With PBEsol, we obtain for L12 Ti₃Au a formation energy from the elements of -0.27 eV atom⁻¹.

With PBEsol, we obtain for HfTiNbPb (space group P4mm, No. 99) a formation energy from the elements of -0.11 eV atom⁻¹.

Calculations on ZnGa₂SnN₄ (space group Pm, No. 6) with LDA yield a formation energy from the elements of -0.49 eV atom⁻¹.

Calculations on VFeCoAg (space group Pmmm, No. 47) with SevenNet-l3i5 (machine-learned potential) yield a formation energy from the elements of 0.27 eV atom⁻¹.

Calculations on Al3In2N5 (space group Immm) with SevenNet-0 (machine-learned potential) yield a formation energy from the elements of -0.44 eV atom⁻¹.

Calculations on Pt₂Ga₅ (space group R3̄m, No. 166) with PBEsol yield a formation energy from the elements of -0.46 eV atom⁻¹.

Calculations on scheelite-type calcium tungstate with HSE06 yield a formation energy from the elements of -2.67 eV atom⁻¹. In experiments on it, the formation enthalpy is -392.5 kcal/mol (298 K).

Calculations on BaAgSi₆ (space group P4/mmm, No. 123) with SOGGA11 yield a formation energy from the elements of 0.06 eV atom⁻¹.

With HSE06, we obtain for CrCoPd6 (space group P4/mmm) (remark: not the ground state; doubtful) a formation energy from the elements of -0.26 eV atom⁻¹.

Calculations on CrIr₃Ru₂ (space group Amm2, No. 38) with MACE-MPA-0 (machine-learned potential) yield a formation energy from the elements of -0.11 eV atom⁻¹.

With r2SCAN, we obtain for ReMoPAs₃ (space group Cm, No. 8) a formation energy from the elements of -0.18 eV atom⁻¹.

With PBEsol, we obtain for Co₃Ni₃Ge₂Si₄ (space group Pm, No. 6) a formation energy from the elements of -0.44 eV atom⁻¹.